Computed values

- β-Si3N4, potassium on the silicon site: HSE06 minimum K–N interatomic distance in charge state +1 2.51 Å, K dopant offset from the lattice site at q = +1 2.40 Å, minimum K–N interatomic distance in charge state 0 2.50 Å, K dopant offset from the lattice site at q = 0 2.37 Å, minimum K–N interatomic distance in charge state -1 2.45 Å, K dopant offset from the lattice site at q = -1 2.39 Å